Calculations on cubic Sn2(BF4)F3 [#198] with r2SCAN+rVV10 yield a calculated density of 3.81 g/cm³, an energy relative to competing phases of 25 meV per atom and a cohesive energy of 4.65 eV per atom.

Calculations on CdNiHf2O7 [Cmcm] with r²SCAN yield a bulk modulus K of 212 GPa.